r²SCAN+U+rVV10 gives Ti2IBr3 [No. 31] an average volume per atom of 29 Å³/atom.
r2SCAN gives Hg3O2Cl2 [No. 14] an average electron effective mass of 0.28 m0.
r2SCAN predicts that CaMgB14 [No. 74] has an enthalpy of formation of -0.3 eV per atom.
r2SCAN predicts that Y3RhIr2Zn2In [No. 38] has an enthalpy of formation of -0.8 eV per atom.
r2SCAN gives LaAsO3 [No. 11] an average electron effective mass of 1.30 m0.
r²SCAN+rVV10 gives Sb-121 Moessbauer spectrometry of Sr2GeSbTe5 [No. 36] an antimony isomer shift referenced to InSb of -6.56 mm/s, a Sb quadrupole coupling constant of 3.18 mm/s, a principal component of the electric field gradient at the antimony site of -7.25 ×10²¹ V/m² and an electric field gradient asymmetry η at the antimony nucleus of 0.32.
r2SCAN gives BaAg2In [No. 194] a spectral extent of optical hyperbolicity of 0.00 eV and a mean imaginary dielectric constant ε₂ due to interband transitions at wavelengths of 800 to 2500 nm of 27.
r2SCAN gives La3Zn8Ga3 [C2/m] a compression modulus of 72 GPa.
r2SCAN predicts that CdVO3F [P21/m] has a minimum V–O interatomic distance of 1.62 angstrom, a minimum V–F interatomic distance of 2.13 angstrom and a minimum Cd–O interatomic distance of 2.21 angstrom.
r2SCAN gives YSc2Cu4Ge2Si2 [Immm] (remark: metallic, and in good metals electrons carry most of the heat) a Pugh's ductility index (B/G) of 1.43, a longitudinal acoustic velocity of 6.17 km s⁻¹, a transverse elastic wave velocity v_t of 3.71 km s⁻¹, a v_m of 4.10 km s⁻¹, a Debye temperature of 486 K and a κ_L,min of 1.2 W m⁻¹ K⁻¹.
r2SCAN predicts that Ba2Ag6In [No. 164] has an ε″ (interband, 3 eV) of 5.1 and an ε″ (interband, 5 eV) of 4.0.
r²SCAN+rVV10 gives Ba8AuSb5 [No. 82] a minimum Ba–Sb interatomic distance of 3.43 angstrom and a minimum Ba–Au interatomic distance of 3.55 angstrom.